| Crystal | Symmetry | Functional | Net magnetic moment [μB/atom] |
|---|---|---|---|
| N3Ti | P4/mmm | r2SCAN | 0.00 |
| GeHgS | P21/m | r²SCAN+rVV10 | 0.00 |